Simulation summary

According to r2SCAN molecular dynamics, the recoil ejection of NH from the surface of OH/NH-terminated β-Si<sub>3</sub>N<sub>4</sub>(0001) (6.0 and 6.0 nm⁻², respectively) (kick along the outward normal to the group NH as a whole, which has 2 N-Si bonds to the surface and whose N lies 1.35 Å below the highest atom, 1.50 nm² cell at 0 K, one trajectory after a recoil of 11.47 eV) has an atomic-sphere magnetic moment of the NH group at t = 4.56 fs of 0.00 μB, an atomic-sphere magnetic moment of the NH group at t = 9.79 fs of 0.00 μB, an atomic-sphere magnetic moment of the NH group at t = 16.07 fs of 0.39 μB, an atomic-sphere magnetic moment of the NH group at t = 22.98 fs of 0.41 μB, an atomic-sphere magnetic moment of the NH group at t = 33.28 fs of 1.02 μB and an atomic-sphere magnetic moment of the NH group at t = 45.3 fs of 1.17 μB.